First-principles data

Ti₂SrBaO₆ (P4mm, No. 99) / PBEsol / hole effective mass m_h* harmonically averaged over directions 1.272 m_0